DFT results

Compound, Symmetry, System, Method, Remark, Result
TaSi2, P6222, "W on Si's site, rich limits set by the pure elements or spontaneous vacancies, ignoring other compounds", PBEsol on r2SCAN geometries, not checked against measurements, "W impurity formation energy in the Ta-rich limit, referenced to bulk W 1.85 eV; W impurity formation energy in the Si-rich limit, referenced to bulk W 2.72 eV"
the reaction Ru(EtCp)(dmpd)* → Ru(dmpd)* + (EtCp)* on Ru(0001) precovered with 0.6 dmpd per nm², -, "1.59 nm² cell, dmpd: 2,4-dimethylpentadienyl", RPBE//rev-vdW-DF2, DFT didn't follow the whole path; the saddle is mainly another motion than the bond's breaking; it binds differently on the clean surface; the clean surface's value is doubtful, "E_TS(covered) − E_TS(clean), both relative to the gas phase 0.58 eV"
amorphous In-Ga-Zn-O (In:Ga:Zn = 2:3:1), -, "Ga atom (bonded to 4 O; 3.21 Å from the defect) at interstitial H (charge -1; as a hydroxyl; nearest metals Ga at 2.5 Å, In at 2.5 Å, Ga at 2.6 Å, Ga at 3.0 Å and Ga at 3.0 Å)", HSE06 on r2SCAN geometries, "such values missed their lab check; a learned potential made the glass; it may ionize in a larger cell; metals trap two of the electrons, and in HSE06 such forms are almost never as stable as charge +1", nuclear quadrupole coupling constant C_Q of ⁷¹Ga 10.3 MHz
breakup of free Co(CO)2(NO)(N2)⁻ (a cluster of weakly interacting fragments) into the Co(CO)2(NO)⁻ anion and neutral N2, -, -, ωB97M-V//ωB97X-D3(BJ), not checked against measurements; spin-contaminated, dissociation energy (T = 0 K) 0.07 eV
"wurtzite ZnO with Mg on 50% of the cation sites, with the dopants confined to every second basal plane", -, "stress-free, Zn24Mg24O48 cell", r2SCAN+rVV10, -, mass density 4.312 g/cc; effective polar phonon wavenumber perpendicular to c 454 cm^-1; effective polar phonon frequency along the c axis 430 cm^-1
an adatom of S on free-standing monolayer PdS2 (pentagonal), -, -, rev-vdW-DF2, not checked against measurements, q = 0 formation energy w.r.t. α-S 0.74 eV; formation energy at q = 0 under sulfur-rich conditions 0.74 eV; formation energy at q = 0 under palladium-rich conditions 1.03 eV
a-SiO2 with a surface OH coverage of 4.1 per nm², -, "reaction O-H* + RuO4 → O-RuO3(OH)*, 1.45 nm² surface unit cell, gas-phase pressure of 10 Pa", transition-state theory on optB88-vdW//r2SCAN+rVV10, "r2SCAN+rVV10 missed its lab check on sticking probabilities; one patch of a glass that a learned potential made; the product can fall back, so it assumes a further step that takes 1 s; the slab has a lower form", "log10 of the net rate per site in s⁻¹ at 150 °C, ignoring competing reactions -17.9; log10 of the net rate per site in s⁻¹ at 250 °C, ignoring competing reactions -16.8; log10 of the net rate per site in s⁻¹ at 350 °C, ignoring competing reactions -16.0; log10 of the net rate per site in s⁻¹ at 450 °C, ignoring competing reactions -15.5"
single Cs adatom on a free-standing pristine 1H-TaS2 monolayer, -, where the atom settles on the sheet, rev-vdW-DF2, the same calculation in r2SCAN+rVV10 missed its lab check, "atom–sheet distance, measured from the sheet's mid-plane 4.29 Å"
interstitial O in non-crystalline In2O3, -, "site optimized at q = 0 to a peroxide unit, with In neighbors 2.21, 2.45 and 2.57 Å from one O and 2.18 and 2.23 Å from the other", HSE06, "a learned potential made the glass; not checked against measurements, and a related check on crystals missed; one site in one model", trap level E_t − E_v (-2/0) 1.60 eV
β-carborundum, -, "chlorine incorporated on the carbon sublattice (Cl_{C}), ground-state configuration in each charge state", HSE06, not checked against measurements, "ΔE^f (q = +2, E_F = E_v, hydrostatic, ΔV/V_0 = -1.5%) 232 meV; ΔE^f (q = +2, E_F = E_v, hydrostatic, ΔV/V_0 = +1.5%) -229 meV; change in defect formation energy at -2% biaxial strain in the (001) plane for charge state +2, with the Fermi level at the VBM 556 meV; change in defect formation energy at +2% biaxial strain in the (001) plane for charge state +2, with the Fermi level at the VBM -131 meV; strain-induced shift in formation energy for charge state q = +2 with E_F at the valence band maximum, uniaxial stress along [110], ε = -1% 242 meV; strain-induced shift in formation energy for charge state q = +2 with E_F at the valence band maximum, uniaxial stress along [110], ε = +1% -32 meV"
wurtzite AlN with 4.17% Sr and 4.17% Zr on the cation sublattice, -, "no applied stress, one SQS realization with cell contents Al44Sr2Zr2N48, uniformly poled (one domain)", LDA, the same calculation in r2SCAN+rVV10 missed its lab check, "piezoelectric strain constant d33 8.3 pm/V; piezoelectric strain constant d31 -3.4 pm/V; piezoelectric strain constant d15 -4.0 pm/V; d33,f (clamped film, along c) 5.79 pm/V"
the reaction Al(CH3CH(CH2)CH3)3F* → Al(CH3CH(CH2)CH3)2F* + CH3CH(CH2)CH3* on Al/Rh-terminated RhAl(110), -, -, harmonic transition-state theory on optB88-vdW//rev-vdW-DF2, the same calculation in rev-vdW-DF2 missed its lab check on barriers, log10 of the forward rate constant in s⁻¹ at 200 °C 5.1; log10 of the forward rate constant in s⁻¹ at 300 °C 6.5; log10 of the forward rate constant in s⁻¹ at 400 °C 7.6; log10 of the reverse reaction rate per site in s⁻¹ at unit coverages and 300 °C 1.3
the reaction Co(CH2CHCH2)(CO)3* → Co(CH2CHCH2)(CO)2* + CO* on Si-terminated CoSi2(111), -, -, optB88-vdW//rev-vdW-DF2, the same calculation in rev-vdW-DF2 missed its lab check, apparent activation energy relative to the gas-phase reactant -0.26 eV
underdense amorphous InGaZnO4 of density 4.75 g/cm³, -, "O atom (neighbours Zn at 1.87 Å (which has 3 O), Zn at 1.95 Å (4 O), Ga at 2.04 Å (3 O); 2.96 Å from the defect) at an O vacancy (charge 0; the missing O was bonded to 1 In and 2 Ga; nearest metals Ga at 1.5 Å, In at 1.9 Å, Ga at 2.7 Å, Zn at 3.2 Å and Zn at 3.3 Å)", LAK on r2SCAN geometries, such values missed their lab check; a learned potential made the glass, ¹⁷O quadrupolar coupling constant C_Q 3.06 MHz; asymmetry η_Q of the quadrupole coupling tensor 0.60
elementary step HCOOH* → CHOH* + O* on Cl-covered Mo(110) with 8.9 preadsorbed Cl atoms per nm², -, 1.12 nm² surface supercell, RPBE//rev-vdW-DF2, "the layer rearranges into a higher form than its reference, and a lower one may exist; any barrier to entering the layer is left out", apparent activation energy relative to the gas-phase reactant 1.70 eV
disilicon dinitride oxide (Si2N2O), "Cmc2_1, #36", "boron-hydrogen pair (B_{Si}–H_{i}), charge -1, spin 1/2, about C1 symmetry, nucleus: O with 2 Si at 1.62 Å, 2.49 Å from the atom with the most spin", r2SCAN on HSE06 geometries, this charge is never the stable one, ¹⁷O C_Q -5.17 MHz; Voronoi atomic spin population ρ 0.019 electrons